DFT-r2SCAN gives Sr2Ir3ZnSi4 in P-4m2, tetragonal a density of electronic states at εF of 0.56 per eV per atom.

DFT-r2SCAN predicts that LaNi2ZnAl4 in Immm, orthorhombic has a density of electronic states at εF of 0.36 per eV per atom.

DFT-r2SCAN predicts that CaAg4 in I4/m, tetragonal has a density of electronic states at εF of 0.34 per eV per atom.

DFT-r2SCAN gives TiVCu in P4/nmm, tetragonal a density of electronic states at εF of 0.80 per eV per atom.

r2SCAN+U gives NiPtO4 in Cmmm a density of electronic states at εF of 0.053 per eV per atom.

DFT-r2SCAN gives Y5FeAu2 in Pbam, orthorhombic a density of electronic states at εF of 0.86 per eV per atom.

DFT-r2SCAN predicts that zeta-Cu10Sb3 has a density of electronic states at εF of 0.21 per eV per atom.

DFT-r2SCAN predicts that ScRuPdAl in P4mm has a density of electronic states at εF of 0.27 per eV per atom.

DFT-r2SCAN predicts that Cu2GeSe3 in P31m has a density of electronic states at εF of 0.44 per eV per atom.

DFT-r2SCAN predicts that YAgGe2 in P4/mmm, tetragonal has a density of electronic states at εF of 0.39 per eV per atom.

DFT-r2SCAN predicts that La2Zn5Al3 in P-4m2, tetragonal has a density of electronic states at εF of 0.40 per eV per atom.

DFT-r2SCAN gives La6ScAg5 in Cmmm, orthorhombic a density of electronic states at εF of 0.76 per eV per atom.

DFT-r2SCAN predicts that monoclinic iron monogermanide has a density of electronic states at εF of 0.45 per eV per atom.

DFT-r2SCAN predicts that ErNiB4 in Pbam, orthorhombic has a density of electronic states at εF of 0.28 per eV per atom.

DFT-r2SCAN predicts that CaLa4Zn in P4/mmm, tetragonal has a density of electronic states at εF of 1.11 per eV per atom.

DFT-r2SCAN gives Ni6AlGe in P4/mmm, tetragonal a density of electronic states at εF of 0.65 per eV per atom.

DFT-r2SCAN gives Rh2Cu5 in C2/c, monoclinic a density of electronic states at εF of 0.84 per eV per atom.

DFT-r2SCAN gives Ti5Rh4Ir in P4/mmm, tetragonal a density of electronic states at εF of 0.86 per eV per atom.

DFT-r2SCAN gives MnCo3 in Pmmn, orthorhombic a density of electronic states at εF of 0.86 per eV per atom.

DFT-r2SCAN predicts that La3Ag11 in Immm, orthorhombic has a density of electronic states at εF of 0.53 per eV per atom.

DFT-r2SCAN gives AgGa8Al6 in P-3, trigonal a density of electronic states at εF of 0.30 per eV per atom.

DFT-r2SCAN predicts that ScRh6Si4 in P-6m2, hexagonal has a density of electronic states at εF of 0.33 per eV per atom.

DFT-r2SCAN gives Y3CoAl3Sn2 in P-62m, hexagonal a density of electronic states at εF of 0.32 per eV per atom.

DFT-r2SCAN predicts that Y2IrSb in Amm2 has a density of electronic states at εF of 0.34 per eV per atom.

r2SCAN+rVV10 predicts that La4InBiO in Cmcm, orthorhombic has a density of electronic states at εF of 0.70 per eV per atom.

DFT-r2SCAN gives YCu9Ga2 in I41/amd, tetragonal a density of electronic states at εF of 0.45 per eV per atom.

DFT-r2SCAN gives La2MgGa2 in P4/mbm a density of electronic states at εF of 1.16 per eV per atom.

r2SCAN+U predicts that DyNiO3 in Pnma has a density of electronic states at εF of 0.12 per eV per atom.

DFT-r2SCAN predicts that Mg2Rh4In2B in I4/mmm, tetragonal has a density of electronic states at εF of 0.26 per eV per atom.

DFT-r2SCAN gives Ti12SnSb3 in Pmmm, orthorhombic a density of electronic states at εF of 0.86 per eV per atom.

DFT-r2SCAN gives La8RhIn3 in P63mc, hexagonal a density of electronic states at εF of 0.42 per eV per atom.

r2SCAN+rVV10 predicts that Y2Se5 in Cmcm has a density of electronic states at εF of 0.14 per eV per atom.